K3Ra2AmO6 (space group C2/m) | r2SCAN meta-GGA | hole effective mass at 2° from the a axis: 4.5 m₀ | m_h* along b: 7.6 m₀ | effective mass of holes at 2° to the ab-plane normal: 12 m₀
monoclinic C11H22N2S4 (space group P21) | r2SCAN+rVV10 | c-axis hole effective mass: 8.1 m₀ | m_h* along b: 24 m₀
triclinic Bi6 Mg1 O20 P4 (space group P-1) | r2SCAN meta-GGA | m_h* at 9° from [111]: 3.9 m₀ | hole effective mass m_h* at 15° from [010]: 5.2 m₀ | m_h* at 18° from [10−1]: 7.1 m₀
KTbTe4 (space group P4/nbm) | r2SCAN+rVV10 | effective mass of holes in the a–b plane: 0.26 m₀ | c-axis hole effective mass: 19 m₀
orthorhombic bismuth selenide iodide (space group Pnma) | r2SCAN+rVV10 | c-axis hole effective mass: 0.78 m₀ | m_h* along b: 1.0 m₀ | m_h* (∥ a): 1.2 m₀
triclinic C19H24Cl2N2O9 (space group P1) | r2SCAN+rVV10 | hole effective mass at 2° from the a axis: 4.6 m₀ | hole effective mass at 24° from the normal to the ac plane: 41 m₀ | m_h* at 12° from [01−1]: 48 m₀
monoclinic Ce1 Li3 Np2 Se6 (space group C2/m) | r2SCAN meta-GGA | hole effective mass at 3° from the a axis: 44 m₀
hexagonal Gd1 H9 Re1 (space group P63/mmc) | r2SCAN meta-GGA | effective mass of holes in the a–b plane: 10 m₀ | c-axis hole effective mass: 1.4 m₀
Cs2RuCl4F2 (space group I4/mmm) | r2SCAN+rVV10 | effective mass of holes in the a–b plane: 8.5 m₀ | c-axis hole effective mass: 25 m₀
rhombohedral Li4 S8 Sn3 (space group R-3m) | r2SCAN meta-GGA | effective mass of holes in the a–b plane: 1.2 m₀ | c-axis hole effective mass: 2.5 m₀
C4H12F2Ga2N2O8P2 (space group P-1) | r2SCAN+rVV10 | m_h* along b: 3.0 m₀ | hole effective mass at 3° from the a axis: 32 m₀
triclinic C22H28Cd3N2O14P2 (space group P-1) | r2SCAN+rVV10 | hole effective mass m_h* at 13° from [010]: 7.1 m₀ | m_h* (10° from a*): 14 m₀ | effective mass of holes at 20° to the ab-plane normal: 18 m₀
monoclinic Ba3 Sb4 Se9 (space group P21/c) | r2SCAN+rVV10 | m_h* (∥ a): 2.0 m₀ | m_h* along b: 3.8 m₀ | hole effective mass perpendicular to the ab plane: 15 m₀
monoclinic C6H7NO3 (space group P21/m) | r2SCAN+rVV10 | m_h* along b: 1.5 m₀ | m_h* (∥ a): 2.6 m₀
tetragonal caesium tetrafluoroaluminate (space group I4/mcm) | r2SCAN meta-GGA | effective mass of holes in the a–b plane: 17 m₀ | c-axis hole effective mass: 39 m₀
monoclinic La2 N7 P3 (space group C2/c) | r2SCAN meta-GGA | [101] hole mass: 1.5 m₀ | [10−1] hole mass: 2.5 m₀ | m_h* along b: 4.8 m₀
Na2LiNpCl8 (space group P2/m) | r2SCAN+rVV10 | hole effective mass at 20° from the a axis: 4.4 m₀ | effective mass of holes at 20° to the ab-plane normal: 21 m₀ | m_h* along b: 43 m₀
orthorhombic Ca1 N4 Ta2 (space group Cmcm) | r2SCAN meta-GGA | c-axis hole effective mass: 0.51 m₀ | m_h* (∥ a): 0.60 m₀ | m_h* along b: 1.1 m₀
PbCdCl4 (space group C2/m) | r2SCAN+rVV10 | m_h at 6° to [001]: 1.0 m₀ | m_h* (6° from a*): 3.6 m₀ | m_h* along b: 4.0 m₀
trigonal O8 P2 Pd1 Sr1 (space group P-3) | r2SCAN meta-GGA | effective mass of holes in the a–b plane: 4.0 m₀ | c-axis hole effective mass: 2.6 m₀
trigonal Ca2H2(CN2) (space group P-3m1) | r2SCAN meta-GGA | effective mass of holes in the a–b plane: 2.5 m₀ | c-axis hole effective mass: 0.83 m₀
hexagonal Ga1 K1 Si1 (space group P-6m2) | r2SCAN meta-GGA | effective mass of holes in the a–b plane: 0.25 m₀ | c-axis hole effective mass: 4.7 m₀
LiPb2YSe4 (space group P2/m) | r2SCAN+rVV10 | m_h at 3° to [001]: 0.26 m₀ | m_h* (3° from a*): 0.31 m₀ | m_h* along b: 0.43 m₀
tetragonal Ag2 As1 Au1 S4 (space group I-4) | r2SCAN meta-GGA | effective mass of holes in the a–b plane: 0.81 m₀ | c-axis hole effective mass: 0.69 m₀